Computed values

Formula	Case	Method	Remark	Result
additional O atom in a-Ni50Zr50	single cell, most stable site, Zr neighbors at 2.25, 2.32, 2.33, 2.33, 2.33, 2.35 Å	DFT (r2SCAN)	a most stable site has a host atom moved to another place, and a lower one may have been missed; a learned potential made the glass	ω_min of the three O vibrational modes in the frozen-host approximation 326 cm-1; partial-Hessian vibrational frequency (only the O atom displaced, middle of three modes) 346 cm-1; oxygen vibrational wavenumber in the fixed host (highest of three modes) 379 cm-1
transition state for diffusion of O into the N-terminated ε-TaN(10-11) surface	4.8 at./nm² of adsorbed O (4 per simulation cell), path linking the weakest-bound atom's most stable surface and subsurface (to 2.15 Å depth) sites, others as surface spectators	rev-vdW-DF2	the saddle leads to a state with a displaced host atom; the saddle leads to a state with another adatom moved	O vibrational frequency (lower of two transverse modes, frozen lattice) 468 cm-1; O local vibrational mode (LVM) frequency, higher of two normal to the migration path, host frozen 609 cm-1
additional O atom in a-VN	begun with parallel moments, in one cell, at the most stable site, with nearby atoms V 1.96, V 1.98, V 2.01, V 2.10 Å away	DFT (PBEsol)	a most stable site has a host atom moved to another place, and a lower one may have been missed; a learned potential made the glass	ω_min of the three O vibrational modes in the frozen-host approximation 390 cm-1; partial-Hessian vibrational frequency (only the O atom displaced, middle of three modes) 490 cm-1; oxygen vibrational wavenumber in the fixed host (highest of three modes) 519 cm-1
O in-diffusion saddle point at the (111)-oriented Rh surface	14.2 at./nm² of adsorbed O (8 per simulation cell), path linking the weakest-bound atom's most stable surface and subsurface (to 2.15 Å depth) sites, others as surface spectators	rev-vdW-DF2	the saddle leads to a state with a displaced host atom	O vibrational frequency (lower of two transverse modes, frozen lattice) 340 cm-1; O local vibrational mode (LVM) frequency, higher of two normal to the migration path, host frozen 388 cm-1
O in-diffusion saddle point for the Al termination of RuAl(100)	O adlayer at 5.6 atoms nm⁻², 4 per cell, its weakest-bound atom between the most stable site no deeper than 2.15 Å and the most stable site 2.15–4.3 Å deep, other adatoms left on the surface	rev-vdW-DF2	the saddle leads to a state with another adatom moved	O vibrational frequency (lower of two transverse modes, frozen lattice) 394 cm-1; O local vibrational mode (LVM) frequency, higher of two normal to the migration path, host frozen 663 cm-1
transition state for O diffusion into the Si-terminated tetragonal MoSi2(112) surface	O adlayer at 9.7 atoms nm⁻², 8 per cell, its weakest-bound atom between the most stable site no deeper than 2.15 Å and the most stable site 2.15–4.3 Å deep, other adatoms left on the surface	rev-vdW-DF2	the layer reconstructs the surface, and other reconstructions may be lower	O vibrational frequency (lower of two transverse modes, frozen lattice) 349 cm-1; O local vibrational mode (LVM) frequency, higher of two normal to the migration path, host frozen 676 cm-1
adatom of oxygen on the PtSi(011) surface terminated by silicon atoms	lattice setting b < a < c, 1.3 × 10¹⁴ O atoms/cm², preferred site	rev-vdW-DF2	metastable, as a structure with a displaced host atom lies lower	O vib. freq. (fixed host, min. of 3 modes) 116 cm-1; intermediate frequency among the three frozen-host vibrational modes of the oxygen atom 128 cm-1; ν_max(O) (highest of 3 modes, fixed host) 871 cm-1
interstitial O atom beneath the Ru(0001) surface	9 O adatoms per cell (15.7 nm⁻²), the most weakly bound one moved to its preferred subsurface site no deeper than 2.15 Å while the rest remain adsorbed	rev-vdW-DF2	-	O vib. freq. (fixed host, min. of 3 modes) 568 cm-1; intermediate frequency among the three frozen-host vibrational modes of the oxygen atom 588 cm-1; ν_max(O) (highest of 3 modes, fixed host) 705 cm-1
additional O atom in a-Ru46W28N26	individual cell, minimum-energy site, local environment: W at 1.95, 2.11, 2.15 Å	DFT (r2SCAN)	a most stable site has a host atom moved to another place, and a lower one may have been missed; a learned potential made the glass	ω_min of the three O vibrational modes in the frozen-host approximation 252 cm-1; partial-Hessian vibrational frequency (only the O atom displaced, middle of three modes) 452 cm-1; oxygen vibrational wavenumber in the fixed host (highest of three modes) 557 cm-1
additional O atom in a-Ti47N33O20	individual cell, minimum-energy site, local environment: Ti at 1.94, 1.99, 2.12 Å	DFT (r2SCAN)	a most stable site has a host atom moved to another place, and a lower one may have been missed; a learned potential made the glass	ω_min of the three O vibrational modes in the frozen-host approximation 295 cm-1; partial-Hessian vibrational frequency (only the O atom displaced, middle of three modes) 394 cm-1; oxygen vibrational wavenumber in the fixed host (highest of three modes) 524 cm-1
subsurface interstitial O under the Al/Co-terminated CoAl(110) surface	the most weakly bound atom of an adsorbed layer of 4.4 O atoms/nm² (3 per cell), with the others left on the surface, most stable site up to 2.15 Å deep	rev-vdW-DF2	-	O vib. freq. (fixed host, min. of 3 modes) 287 cm-1; intermediate frequency among the three frozen-host vibrational modes of the oxygen atom 369 cm-1; ν_max(O) (highest of 3 modes, fixed host) 553 cm-1
additional O atom in a-W64B20N16	single supercell, lowest-energy position, d(W) = 2.01, 2.04, 2.08, 2.11 Å	DFT (r2SCAN)	a learned potential made the glass	ω_min of the three O vibrational modes in the frozen-host approximation 519 cm-1; partial-Hessian vibrational frequency (only the O atom displaced, middle of three modes) 567 cm-1; oxygen vibrational wavenumber in the fixed host (highest of three modes) 636 cm-1